DFT results

1. tetragonal Mg2AuSn (space group P4/mmm, No. 123): r2SCAN avg. Bader vol. (Mg) 6.6 Å^3, avg. Bader vol. (Au) 33.1 Å^3, avg. Bader vol. (Sn) 36.2 Å^3
2. TaMnFeSi (space group F-43m): r2SCAN avg. Bader vol. (Ta) 12.5 Å^3, avg. Bader vol. (Mn) 11.3 Å^3, avg. Bader vol. (Fe) 11.8 Å^3, avg. Bader vol. (Si) 13.0 Å^3